Calculated properties

* intermetallic MgTiRhTl in F-43m: PBEsol E_form -0.21 eV atom⁻¹
* Ca4PAsI2 in P2/m: r²SCAN Debye temperature from elastic wave velocities 266.4 K